In the lab, BN (P63/mmc) shows a thermal conductivity of 25.1 W/(m K) (hexagonal, ceramic, hot-pressed, density 2.0 g/cm3). Calculations on h-BN with Boltzmann equation in r2SCAN+rVV10 yield a r2SCAN BTE coherent share of κ_lat at room temperature of 0.00 %, a ratio of largest to smallest principal lattice thermal conductivity at room temperature from the phonon Boltzmann equation at the r²SCAN level of 48.66, a lattice thermal conductivity along the least conductive direction at room temperature (BTE, r2SCAN) of 6.08 W/mK, a mean phonon Γ/ω at room temperature (r2SCAN BTE) of 0.50 % and a mean phonon thermal conductivity κ_ph at room temperature calculated using r2SCAN with van der Waals corrections of 199.0 W/mK.